Within rev-vdW-DF2, scission of W(CH3)6* into W(CH3)5* and CH3* on Si-terminated WSi2 (112) in its tetragonal form, precovered with 3.2 N(CH3)2 per nm² (periodic surface cell of 1.24 square nanometres) is found to have a TS W···C distance (bond cleavage) of 2.42 angstrom, a magnitude of the imaginary vibrational wavenumber at the saddle point, slab kept rigid of 401 1/cm, a net Bader charge of the adsorbate at the transition state of -0.14 e and a ZPE difference between transition state and initial state of -0.04 eV.